At the PBEsol ΔSCF on r2SCAN+rVV10 geometries level, a surface Si atom (bonded to 3 Si, and to Cl of the adsorbate; 0.4 Å below the adsorbate-free surface's top heavy atom) beside reacted MoO2Cl2 (split into ClMoO2 (on Si) and Cl (on Si)) on unpassivated silicon (100) in the p(2×2) tilted-dimer structure (adsorbed at an areal density of 0.85/nm²) (remark: its lab check passed, but had no case like this; other products may be lower) shows a Si 2p3/2 core-level binding energy (CLBE, from the surface's pre-adsorption vacuum level, aligned to one measured peak) of 105.07 eV and a Si 2p3/2 core-level shift with respect to the substrate line of 0.73 eV.